Simulation summary

The recoil ejection of TiCl from the surface of initially clean TiN(100) with 8.4 Cl atoms added per nm² (one run with TiCl recoiling as a unit at an initial 10.87 eV along the outward normal, bound to the surface by 5 Ti–N bonds, its Ti starting 2.21 Å below the uppermost atom, 0.71 nm² supercell at 0 K) was studied in r2SCAN molecular dynamics, where its surface-normal KE of TiCl at 10.25 fs equals 10.16 eV, its surface-normal KE of TiCl at 21.51 fs equals 8.66 eV, its surface-normal KE of TiCl at 33.32 fs equals 7.07 eV, its surface-normal KE of TiCl at 46.19 fs equals 6.08 eV, its surface-normal KE of TiCl at 60.48 fs equals 5.67 eV and its surface-normal KE of TiCl at 74.55 fs equals 5.38 eV.